Simulation summary

We ran RPBE on r2SCAN geometries on substitutional lanthanum on an tantalum site in a-Ta50N32O18 (avg. over sites) (remark: not checked against measurements; a learned potential made the glass; only 2 sites gave a value; sites were chosen for an easy hop of the host's atom) and found that its migration barrier into a neighboring Ta vacancy is 0.65 eV.

We ran RPBE on r2SCAN geometries on substitutional phosphorus on an tantalum site in a-Ir45Ta55 (avg. over sites) (remark: not checked against measurements; a learned potential made the glass; some hops end in hardly any well; only 2 sites gave a value; sites were chosen for an easy hop of the host's atom) and found that its migration barrier into a neighboring Ta vacancy is 0.65 eV.

When substitutional tin on an tantalum site in a-Ta4N (avg. over sites) is calculated with PBEsol on r2SCAN geometries (remark: not checked against measurements; a learned potential made the glass; other atoms move most in some hops; some hops don't start from their lowest state; only 2 sites gave a value; sites were chosen for an easy hop of the host's atom), the migration barrier into a neighboring Ta vacancy is 1.03 eV.

We ran RPBE on r2SCAN geometries on substitutional potassium on an tantalum site in a-Ta50C25N25 (avg. over sites) (remark: not checked against measurements; a learned potential made the glass; some hops end in hardly any well; only 1 site gave a value; sites were chosen for an easy hop of the host's atom) and found that its migration barrier into a neighboring Ta vacancy is 0.38 eV.